[r2SCAN meta-GGA] Ta-Au compound TaAu3 [P4/nmm]: formation enthalpy = -0.02 eV/atom
[PET-OMAD-S (machine-learned potential)] potassium magnesium zinc arsenide (K2MgZnAs2) [P-4m2]: formation enthalpy = -0.56 eV/atom